Simulation summary

When monoclinic BaCrTeO6 (space group C2, No. 5) is calculated with DFT-r2SCAN, the one-dimensional rms displacement of Ba atoms at 298 K is 0.096 angstrom, the one-dimensional rms displacement of Cr atoms at 298 K is 0.077 angstrom, the one-dimensional rms displacement of Te atoms at 298 K is 0.072 angstrom and the one-dimensional rms displacement of O atoms at 298 K is 0.096 angstrom. We ran r2SCAN+rVV10 on tetragonal AgIn2PSe2 (space group I-4m2, No. 119) and found that its one-dimensional rms displacement of Ag atoms at 298 K is 0.222 angstrom, its one-dimensional rms displacement of In atoms at 298 K is 0.126 angstrom, its one-dimensional rms displacement of P atoms at 298 K is 0.119 angstrom and its one-dimensional rms displacement of Se atoms at 298 K is 0.148 angstrom. When monoclinic AgGe2As3 (space group Cc, No. 9) is calculated with DFT-r2SCAN, the one-dimensional rms displacement of Ag atoms at 298 K is 0.134 angstrom, the one-dimensional rms displacement of Ge atoms at 298 K is 0.099 angstrom and the one-dimensional rms displacement of As atoms at 298 K is 0.102 angstrom. When CdZn4Te4Se (space group Imm2) is calculated with r2SCAN+rVV10, the one-dimensional rms displacement of Cd atoms at 298 K is 0.136 angstrom, the one-dimensional rms displacement of Zn atoms at 298 K is 0.126 angstrom, the one-dimensional rms displacement of Te atoms at 298 K is 0.109 angstrom and the one-dimensional rms displacement of Se atoms at 298 K is 0.113 angstrom. We ran r2SCAN+rVV10 on monoclinic Ag2HgSnSeS3 (space group Cm, No. 8) and found that its one-dimensional rms displacement of Ag atoms at 298 K is 0.259 angstrom, its one-dimensional rms displacement of Hg atoms at 298 K is 0.204 angstrom, its one-dimensional rms displacement of Sn atoms at 298 K is 0.123 angstrom, its one-dimensional rms displacement of Se atoms at 298 K is 0.186 angstrom and its one-dimensional rms displacement of S atoms at 298 K is 0.161 angstrom. We ran r2SCAN+rVV10 on orthorhombic Sr2GaSbSe5 (space group Cmc21, No. 36) and found that its one-dimensional rms displacement of Sr atoms at 298 K is 0.116 angstrom, its one-dimensional rms displacement of Ga atoms at 298 K is 0.104 angstrom, its one-dimensional rms displacement of Sb atoms at 298 K is 0.110 angstrom and its one-dimensional rms displacement of Se atoms at 298 K is 0.109 angstrom. We ran r2SCAN+U on Cu2FeAsO6 (space group P1) and found that its one-dimensional rms displacement of Cu atoms at 298 K is 0.071 angstrom, its one-dimensional rms displacement of Fe atoms at 298 K is 0.069 angstrom, its one-dimensional rms displacement of As atoms at 298 K is 0.058 angstrom and its one-dimensional rms displacement of O atoms at 298 K is 0.074 angstrom. We ran r2SCAN+rVV10 on Ag2CdGeTe2Se2 (space group Fmm2) and found that its one-dimensional rms displacement of Ag atoms at 298 K is 0.220 angstrom, its one-dimensional rms displacement of Cd atoms at 298 K is 0.169 angstrom, its one-dimensional rms displacement of Ge atoms at 298 K is 0.119 angstrom, its one-dimensional rms displacement of Te atoms at 298 K is 0.159 angstrom and its one-dimensional rms displacement of Se atoms at 298 K is 0.147 angstrom. When BaGeIrO6 (space group P312) is calculated with DFT-r2SCAN, the one-dimensional rms displacement of Ba atoms at 298 K is 0.095 angstrom, the one-dimensional rms displacement of Ge atoms at 298 K is 0.072 angstrom, the one-dimensional rms displacement of Ir atoms at 298 K is 0.067 angstrom and the one-dimensional rms displacement of O atoms at 298 K is 0.090 angstrom. We ran DFT-r2SCAN on monoclinic Cu2CdGeSeS3 (space group Cm, No. 8) and found that its one-dimensional rms displacement of Cu atoms at 298 K is 0.130 angstrom, its one-dimensional rms displacement of Cd atoms at 298 K is 0.123 angstrom, its one-dimensional rms displacement of Ge atoms at 298 K is 0.089 angstrom, its one-dimensional rms displacement of Se atoms at 298 K is 0.100 angstrom and its one-dimensional rms displacement of S atoms at 298 K is 0.099 angstrom. When monoclinic Ag2HgSiTe3Se (space group Cm, No. 8) is calculated with r2SCAN+rVV10, the one-dimensional rms displacement of Ag atoms at 298 K is 0.204 angstrom, the one-dimensional rms displacement of Hg atoms at 298 K is 0.193 angstrom, the one-dimensional rms displacement of Si atoms at 298 K is 0.120 angstrom, the one-dimensional rms displacement of Te atoms at 298 K is 0.146 angstrom and the one-dimensional rms displacement of Se atoms at 298 K is 0.140 angstrom. When NiV(PO4)2 (space group P21/m) is calculated with r2SCAN+U, the one-dimensional rms displacement of Ni atoms at 298 K is 0.073 angstrom, the one-dimensional rms displacement of V atoms at 298 K is 0.064 angstrom, the one-dimensional rms displacement of P atoms at 298 K is 0.064 angstrom and the one-dimensional rms displacement of O atoms at 298 K is 0.081 angstrom. We ran DFT-r2SCAN on monoclinic ordered Ba1.5Sr0.5NF (space group Cm, No. 8) and found that its one-dimensional rms displacement of Ba atoms at 298 K is 0.104 angstrom, its one-dimensional rms displacement of Sr atoms at 298 K is 0.098 angstrom, its one-dimensional rms displacement of N atoms at 298 K is 0.118 angstrom and its one-dimensional rms displacement of F atoms at 298 K is 0.146 angstrom. When monoclinic BaPt(PO4)2 (space group C2/m, No. 12) is calculated with DFT-r2SCAN, the one-dimensional rms displacement of Ba atoms at 298 K is 0.105 angstrom, the one-dimensional rms displacement of Pt atoms at 298 K is 0.061 angstrom, the one-dimensional rms displacement of P atoms at 298 K is 0.068 angstrom and the one-dimensional rms displacement of O atoms at 298 K is 0.097 angstrom. We ran DFT-r2SCAN on monoclinic ScP3O9 (space group Cc, No. 9) and found that its one-dimensional rms displacement of Sc atoms at 298 K is 0.079 angstrom, its one-dimensional rms displacement of P atoms at 298 K is 0.079 angstrom and its one-dimensional rms displacement of O atoms at 298 K is 0.113 angstrom. When tetragonal CuAlGeS4 (space group I-4, No. 82) is calculated with DFT-r2SCAN, the one-dimensional rms displacement of Cu atoms at 298 K is 0.119 angstrom, the one-dimensional rms displacement of Al atoms at 298 K is 0.091 angstrom, the one-dimensional rms displacement of Ge atoms at 298 K is 0.088 angstrom and the one-dimensional rms displacement of S atoms at 298 K is 0.095 angstrom. When monoclinic ordered AgTe0.5Se0.5S (space group Cc, No. 9) is calculated with r2SCAN+rVV10, the one-dimensional rms displacement of Ag atoms at 298 K is 0.193 angstrom, the one-dimensional rms displacement of Te atoms at 298 K is 0.127 angstrom, the one-dimensional rms displacement of Se atoms at 298 K is 0.137 angstrom and the one-dimensional rms displacement of S atoms at 298 K is 0.142 angstrom. We ran r2SCAN+rVV10 on GeSbP (space group Pm) and found that its one-dimensional rms displacement of Ge atoms at 298 K is 0.097 angstrom, its one-dimensional rms displacement of Sb atoms at 298 K is 0.125 angstrom and its one-dimensional rms displacement of P atoms at 298 K is 0.098 angstrom. When triclinic lanthanum bismuth oxide (La4Bi2O9) (space group P1, No. 1) is calculated with DFT-r2SCAN, the one-dimensional rms displacement of La atoms at 298 K is 0.086 angstrom, the one-dimensional rms displacement of Bi atoms at 298 K is 0.097 angstrom and the one-dimensional rms displacement of O atoms at 298 K is 0.118 angstrom. When orthorhombic strontium iron nitride (Sr3FeN3) (space group Cmcm, No. 63) is calculated with DFT-r2SCAN, the one-dimensional rms displacement of Sr atoms at 298 K is 0.089 angstrom, the one-dimensional rms displacement of Fe atoms at 298 K is 0.077 angstrom and the one-dimensional rms displacement of N atoms at 298 K is 0.097 angstrom. We ran r2SCAN+rVV10 on Cu2Al2Te3S (space group C2) and found that its one-dimensional rms displacement of Cu atoms at 298 K is 0.125 angstrom, its one-dimensional rms displacement of Al atoms at 298 K is 0.101 angstrom, its one-dimensional rms displacement of Te atoms at 298 K is 0.097 angstrom and its one-dimensional rms displacement of S atoms at 298 K is 0.097 angstrom. We ran DFT-r2SCAN on tetragonal ordered Mg0.8Cd0.2S (space group I-4m2, No. 119) and found that its one-dimensional rms displacement of Mg atoms at 298 K is 0.114 angstrom, its one-dimensional rms displacement of Cd atoms at 298 K is 0.126 angstrom and its one-dimensional rms displacement of S atoms at 298 K is 0.109 angstrom. We ran r2SCAN+rVV10 on triclinic AgSb2F12 (space group P-1, No. 2) and found that its one-dimensional rms displacement of Ag atoms at 298 K is 0.122 angstrom, its one-dimensional rms displacement of Sb atoms at 298 K is 0.116 angstrom and its one-dimensional rms displacement of F atoms at 298 K is 0.154 angstrom. We ran DFT-r2SCAN on tetragonal strontium silver fluoride (SrAg2F8) (space group I422, No. 97) and found that its one-dimensional rms displacement of Ag atoms at 298 K is 0.124 angstrom, its one-dimensional rms displacement of Sr atoms at 298 K is 0.120 angstrom and its one-dimensional rms displacement of F atoms at 298 K is 0.175 angstrom.